Computed values

Task: estimate the DFT (PBEsol) result for MoW3 (Fm-3m) (+2% biaxial strain in the (001) plane) (remark: doubtful: the k-mesh, or the interpolation on it, may be too coarse).
Answer: density of states within about 0.2 eV of the Fermi level 0.522 states/eV per atom and mean Fermi velocity 5.523 10⁵ m/s